Computed values

Formula & Space group & System & Functional & Remark & Result \\
\hline
α-germanium & - & - & GFN1-xTB (tight binding) & - & DOS within ~0.4 eV of E$_{F}$ 0.079 states/eV per atom \\
Hg$_{2}$SSe & I$\bar{4}$2d & bismuth-on-selenium substitution (Bi$_{\mathrm{Se}}$), 1 in every 10 substituted & PBEsol+D3 & doubtful: it includes the strain energy of another functional's geometry & ΔE$_{sub}$ 1.70 eV \\